Computed values

Crystal, Space group, Functional, Result
pyrochlore Lu2Ir2O7, -, r²SCAN, magnetic transition temperature (MFA) 270 K; θ_CW 270 K
NaRuO2, "C2/m, monoclinic", r²SCAN, magnetic transition temperature (MFA) 570 K; θ_CW 570 K; magnon band width 527 meV
Y4CoPt3, Pmm2, r²SCAN, magnetic transition temperature (MFA) 463 K; θ_CW 463 K; magnon band width 338 meV
La3GeSi, Pmmn, r²SCAN, magnetic transition temperature (MFA) 114 K; θ_CW 103 K